| crystal | space group | system | functional | result |
|---|---|---|---|---|
| Sc$_2$SbSe | Pmmn, no. 59 | - | r²SCAN | square root of the Fermi-surface average of v_F² 4.76 10⁵ m/s; a-axis plasma frequency 2.79 eV; b-axis plasma energy ħω_p 3.97 eV; ħω_p,c 3.02 eV |
| Tb2Ni6GaAl9 | P6/mmm, #191 | - | GGA-PBEsol | E$_f$ -0.6 eV per atom |
| LaRh$_3$O$_6$ | C2/m, no. 12 | - | Slack's formula on r²SCAN's elastic constants | lattice thermal conductivity at 300 K from the Slack model 6.2 W m⁻¹ K⁻¹ |
| AgIn$_5$Te$_8$ | P-42m, no. 111 | - | r²SCAN+rVV10 | maximum directional lattice thermal conductivity at 300 K from the Boltzmann transport equation with r2SCAN 2.19 W m⁻¹ K⁻¹ |
| TaW | Fd-3m, no. 227 | - | r²SCAN | modulus of elasticity in shear 75 GPa; Young's modulus (Y) 206 GPa |
| C12H14BN | P1 | - | r²SCAN+D4 | ρ 1.17 g/cm³; energy relative to the most stable decomposition products 301 meV/atom |
| Bi$_2$Sb | P-3m1, no. 164 | (01-11) facet | r²SCAN+rVV10 | work function φ 4.1 eV |
| YGeSi | Cmcm, no. 63 | spin-orbit: if heavy | r²SCAN | r2SCAN resistivity of a square wire of width 8 nm at 300 K, including any spin-orbit correction 29.2 uOhm cm |
| MnPd5 | Cmmm | - | r²SCAN | E$_f$ -0.3 eV per atom |
| Pt4ZnSi3 | Pm | spin-orbit: if heavy | Ziman's formula (on r²SCAN's electron-phonon coupling, with PBEsol's spin-orbit correction) | temperature coefficient of the phonon-limited resistivity at 300 K (r2SCAN, with any spin-orbit correction) 0.354 % per K |
| ordered Hf$_{0.5}$Ti$_{0.5}$O$_2$ | P-1, no. 2 | - | the Bethe-Salpeter equation (on r²SCAN's bands) | BSE-calculated electron–hole binding energy of the lowest-lying spin-singlet exciton 0.951 eV; energy of the lowest singlet exciton relative to the lowest triplet 72.2 meV; oscillator strength f of the lowest-energy bright exciton, maximized over light polarization 0.7 per nm³; total oscillator strength of the lowest bright exciton 0.24 per nm³; energy difference ΔE between the first non-dark singlet state and the lowest singlet state 69 meV; energy offset ΔE of the lowest optically bright exciton from the lowest singlet state 143 meV |
| Er4Pt3Ga | Pmm2 | - | anisotropic Eliashberg theory in r²SCAN | anisotropic Eliashberg T$_c$ (r2SCAN) 0.4 K |
| MgSi$_2$P$_2$Cl$_2$ | R-3m, no. 166 | - | r²SCAN+rVV10 | maximum over directions of the lattice thermal conductivity (LTC) at 300 K using r²SCAN with a dispersion correction 41.7 W m⁻¹ K⁻¹ |
| KTaN$_2$ | I-42d, no. 122 | gap: G0W0, wavelength: 248, period: 100, width: 30, height: 150 | Meep, on r²SCAN with the gap of G₀W₀@r²SCAN | wire-grid polarizer extinction ratio at 248 nm 50.9 dB; 248 nm transmittance as a wire-grid polarizer 42 % |
| Ag2ZnSiO4 | P21/c | - | r²SCAN | magnetic moment 0.0 Bohr magnetons per atom |
| Na2CuZrO4 | C2/m | - | r²SCAN+U | ρ 4.73 g/cm³; energy relative to the most stable decomposition products 57 meV/atom |